Within r2SCAN meta-GGA, Pb segregated at the Σ9 (221)[1-10] symmetric tilt grain boundary in fcc Cu (substituting for Cu 3.4 Å from the boundary plane, one solute atom per 0.77 nm²) (remark: this method missed its lab check) is found to have an E_seg relative to a substitutional site in bulk Cu (negative if bound) of -0.10 eV.